formula & space group & case & functional & remark & maximum zone-center phonon frequency (no LO-TO splitting) [cm⁻¹] \\
\hline
K2MgTiTe4 & I-42m & - & vdW-DF2 & without LO-TO splitting & 264 \\
TiPt2 & I4/mmm & - & PET-OMat-S (machine-learned potential) & without LO-TO splitting & 184 \\
ReRh$_2$ & Immm & - & HSE06 & without LO-TO splitting & 252 \\
ordered Sc$_{0.5}$Ga$_{0.5}$N & P2/m & +2.4% biaxial (100) strain at constant perpendicular cell length & r²SCAN & without LO-TO splitting & 680 \\
ordered Sr$_2$SeBr$_{0.5}$Cl$_{1.5}$ & Cm & - & r²SCAN & without LO-TO splitting & 196 \\
1T-palladium ditelluride & - & - & vdW-DF2 & without LO-TO splitting & 156 \\
NaTl$_3$Br$_4$ & Cmmm & uniaxial strain ∥ [010]: +1% & r²SCAN & without LO-TO splitting & 115 \\
TiSnS2Se2 & P-3m1 & on the lattice of TiPtS2Se2 & r²SCAN+D3(BJ) & without LO-TO splitting & 349 \\
Ca$_2$H$_2$BrI & P4mm & - & PET-MAD-S 1.6+D3(BJ) (machine-learned potential) & without LO-TO splitting & 982 \\
V$_4$CrFe & P4/mmm & (001) biaxial strain, ε = +2% & r²SCAN & without LO-TO splitting & 339 \\
VSb2 & I4/mcm & -2% biaxial strain in the (110) plane & HISS & without LO-TO splitting & 293 \\
GeSi10C & P3m1 & +1.5% biaxial strain in the (11-20) plane & PBEsol & doubtful: differences from other cells or methods may come from unequal k-meshes, smearings or other settings; without LO-TO splitting & 707 \\
ordered Hf$_{0.5}$Zr$_{1.5}$Zn & P4mm & - & PBEsol & without LO-TO splitting & 190 \\
YBS3 & C2/m & +1.5% biaxial strain in the (001) plane & HSE06 & without LO-TO splitting & 695 \\
TiP$_2$O$_6$F$_2$ & P$\bar{3}$ & - & LDA & without LO-TO splitting & 1112 \\
Ag$_5$Cu$_3$ & P4/mmm & uniaxial strain ∥ [110]: +0.75% & r²SCAN & without LO-TO splitting & 226 \\
W$_6$Ge$_2$P & P$\bar{6}$2m & - & PET-OMat-S (machine-learned potential) & without LO-TO splitting & 431 \\
iodine dioxide fluoride & Cc & (010) biaxial strain, ε = +2% & PBEsol+D3(BJ) & doubtful: this method may have relaxed the cell to another structure than the given one; without LO-TO splitting & 777 \\
Ta$_2$RuRh & Fm$\bar{3}$m & - & LDA & without LO-TO splitting & 132 \\
YVN$_2$ & P6$_3$/mmc & in the unit cell of YNbN$_2$ & r²SCAN & without LO-TO splitting & 618 \\
TaRh & P4/nmm & - & PET-OMAD-S (machine-learned potential) & without LO-TO splitting & 199 \\
MgIn$_2$SnAs$_4$ & I$\bar{4}$2m & - & PBE0+SOC & without LO-TO splitting & 290 \\
ordered Mg$_{0.6}$Zn$_{0.4}$O & R$\bar{3}$m & - & PET-OMAD-S (machine-learned potential) & without LO-TO splitting & 651 \\
ScHf$_2$Ir$_3$ & P4/mmm & - & HSE06 & without LO-TO splitting & 278 \\
Co3PtN & Pm-3m & +2% biaxial strain in the (001) plane & SevenNet-0 (machine-learned potential) & without LO-TO splitting & 408 \\
La$_3$NOS$_2$ & C2/m & shear strain of +2.25% between the [100] and [010] directions & PBEsol & without LO-TO splitting & 530 \\
ScZr$_2$MgN & P4/mmm & (001) biaxial strain, ε = +0.8% & r²SCAN & without LO-TO splitting & 522 \\
ScGaAlN$_3$ & I4mm & - & PET-OMat-S (machine-learned potential) & without LO-TO splitting & 699 \\
ordered Ti$_2$Ni$_2$InSb$_{0.5}$As$_{0.5}$ & I$\bar{4}$ & - & PBEsol & without LO-TO splitting & 289 \\
KRbCaZn$_2$Se$_4$ & Cm & - & SevenNet-l3i5+D3(BJ) (machine-learned potential) & without LO-TO splitting & 237 \\
lunar caustic & R$\bar{3}$c & - & vdW-DF2 & without LO-TO splitting & 1137 \\
In3Ga2Bi2 & C2/m & - & r²SCAN & doubtful: it relaxed to a cell whose proportions differ from the given one's by over 8%; without LO-TO splitting & 212 \\